| Crystal | Space group | Case | Method | Surface formation energy [J m⁻²] |
|---|---|---|---|---|
| ZrNbC2 | R-3m | (11-20)-oriented surface, 4.8 Å thick film | DFT (PBEsol) | 3.5 |